First-principles data

Calculations on Zr2SiGe3N8 (space group Cm) with GGA-PBEsol (remark: doubtful) yield a hole mass (harmonic mean over directions) of 1.107 m_e.

With GGA-PBE, we obtain for Ga3AlO6 (space group Cm) (+4.5% shear strain between [100] and [010]) (remark: doubtful) a hole mass (harmonic mean over directions) of 3.422 m_e.

Calculations on HfAl₂BaO₆ (space group P4/mmm) with r²SCAN+rVV10 yield a hole mass (harmonic mean over directions) of 1.990 m_e.

Calculations on wurtzite MgO (under 4.5 GPa pressure) with PW91 yield a hole mass (harmonic mean over directions) of 0.872 m_e.

With GGA-PBEsol, we obtain for α-Si3N4 (space group P31c) (-1.5% uniaxial strain along [11-20], other dimensions held) a hole mass (harmonic mean over directions) of 1.404 m_e and a uniaxial stress, positive in tension of -6.168 GPa.

With GGA-PBE, we obtain for Pb5SSe2Te2 (space group R3m) (remark: doubtful) a hole mass (harmonic mean over directions) of 0.117 m_e.

With PBE+D3(BJ), we obtain for CsCNS (space group Pnma) (+1% equibiaxial strain in (001)) a hole mass (harmonic mean over directions) of 4.816 m_e.

With GGA-PBE, we obtain for TlLiCl₃ (space group Fm3̄m) a hole mass (harmonic mean over directions) of 0.581 m_e.

With SCAN, we obtain for InB₃P₄ (space group P4̄3m) (remark: doubtful: the gap is so narrow that the bands may be inverted) a hole mass (harmonic mean over directions) of 0.272 m_e.

With PBE+D3, we obtain for a 2D slab of Bi₃SbS₃Te₃ (under an in-plane biaxial strain of -2%) a hole mass (harmonic mean over directions) of 0.313 m_e.

Calculations on HfAg₂BaTe₄ (space group Cmm2) (under 4 GPa pressure) with GGA-PBEsol (remark: doubtful) yield a hole mass (harmonic mean over directions) of 0.431 m_e.

With LDA, we obtain for Zr₃SiO₈ (space group P4/mmm) (under 4.5 GPa pressure) a hole mass (harmonic mean over directions) of 1.051 m_e.